SevenNet-l3i5 (machine-learned potential) predicts that Ni12In3Sn (P4/mmm) (remark: without LO-TO splitting) has a highest optical phonon frequency at Γ of 241 cm-1.